{"formula": "tetragonal Pd₅Fe₄", "sg": "I4/mmm, No. 139", "xc": "EAM (force field)", "remark": "doubtful: the cell is unstable against strain in DFT", "elastic stiffness constant C44 [GPa]": 84.62, "νH": 0.359, "polycrystalline longitudinal elastic wave velocity vl [km s⁻¹]": 4.960, "transverse sound velocity vt of the polycrystalline aggregate [km s⁻¹]": 2.328, "Debye characteristic temperature from elastic data [K]": 328.2}
{"formula": "tetragonal CuPt₂W", "sg": "P4/mmm, No. 123", "xc": "EAM (force field)", "elastic stiffness constant C44 [GPa]": 71.99, "νH": 0.383, "polycrystalline longitudinal elastic wave velocity vl [km s⁻¹]": 3.742, "transverse sound velocity vt of the polycrystalline aggregate [km s⁻¹]": 1.632, "Debye characteristic temperature from elastic data [K]": 223.9}
{"formula": "trigonal Zn₇HgS₆Te₂", "sg": "P3m1, No. 156", "xc": "Stillinger-Weber (force field)", "elastic stiffness constant C44 [GPa]": 25.70, "νH": 0.346, "polycrystalline longitudinal elastic wave velocity vl [km s⁻¹]": 5.411, "transverse sound velocity vt of the polycrystalline aggregate [km s⁻¹]": 2.622, "Debye characteristic temperature from elastic data [K]": 309.6}
{"formula": "CsRbF2", "sg": "P4/mmm", "xc": "PET-MAD-S 1.6+D3(BJ) (machine-learned potential)", "elastic stiffness constant C44 [GPa]": 3.75, "νH": 0.341}
{"formula": "CeTaSbO", "sg": "P4/nmm", "xc": "SevenNet-l3i5 (machine-learned potential)", "elastic stiffness constant C44 [GPa]": 55.78, "νH": 0.370, "polycrystalline longitudinal elastic wave velocity vl [km s⁻¹]": 3.649, "transverse sound velocity vt of the polycrystalline aggregate [km s⁻¹]": 1.657, "Debye characteristic temperature from elastic data [K]": 204.5}
{"formula": "trigonal Al₂NiAg₃La₂", "sg": "P3m1, No. 156", "xc": "PET-OMat-S (machine-learned potential)", "elastic stiffness constant C44 [GPa]": 24.11, "νH": 0.333, "polycrystalline longitudinal elastic wave velocity vl [km s⁻¹]": 3.954, "transverse sound velocity vt of the polycrystalline aggregate [km s⁻¹]": 1.981, "Debye characteristic temperature from elastic data [K]": 235.9}
{"formula": "Al2PAs", "sg": "R-3m", "xc": "PET-OMat-S (machine-learned potential)", "elastic stiffness constant C44 [GPa]": 51.91, "νH": 0.273, "polycrystalline longitudinal elastic wave velocity vl [km s⁻¹]": 6.357, "transverse sound velocity vt of the polycrystalline aggregate [km s⁻¹]": 3.555, "Debye characteristic temperature from elastic data [K]": 453.9}
{"formula": "Hg2Zn3STe4", "sg": "R3m", "xc": "PET-OMAD-S+D3(BJ) (machine-learned potential)", "elastic stiffness constant C44 [GPa]": 12.47, "νH": 0.368, "polycrystalline longitudinal elastic wave velocity vl [km s⁻¹]": 3.246, "transverse sound velocity vt of the polycrystalline aggregate [km s⁻¹]": 1.482, "Debye characteristic temperature from elastic data [K]": 164.6}
{"formula": "tetragonal Au₃Hf", "sg": "I4/mmm, No. 139", "xc": "MACE-MPA-0 (machine-learned potential)", "elastic stiffness constant C44 [GPa]": 64.24, "νH": 0.399, "polycrystalline longitudinal elastic wave velocity vl [km s⁻¹]": 3.327, "transverse sound velocity vt of the polycrystalline aggregate [km s⁻¹]": 1.365, "Debye characteristic temperature from elastic data [K]": 174.6}
{"formula": "Al4NAs2P", "sg": "I-4", "xc": "PET-OMAD-S (machine-learned potential)", "elastic stiffness constant C44 [GPa]": 59.58, "νH": 0.295, "theoretical Vickers hardness (Hv, empirical model) [GPa]": 6.713, "polycrystalline longitudinal elastic wave velocity vl [km s⁻¹]": 6.676, "transverse sound velocity vt of the polycrystalline aggregate [km s⁻¹]": 3.599, "Debye characteristic temperature from elastic data [K]": 453.8}
{"formula": "CaNi3Al2", "sg": "P6/mmm", "xc": "HSE06", "elastic stiffness constant C44 [GPa]": 71.46, "νH": 0.238, "polycrystalline longitudinal elastic wave velocity vl [km s⁻¹]": 6.385, "transverse sound velocity vt of the polycrystalline aggregate [km s⁻¹]": 3.742, "Debye characteristic temperature from elastic data [K]": 500.9}
{"formula": "ZnNi2Cu3", "sg": "P6/mmm", "xc": "HSE12s", "elastic stiffness constant C44 [GPa]": 45.32, "νH": 0.311, "polycrystalline longitudinal elastic wave velocity vl [km s⁻¹]": 4.863, "transverse sound velocity vt of the polycrystalline aggregate [km s⁻¹]": 2.545, "Debye characteristic temperature from elastic data [K]": 360.8}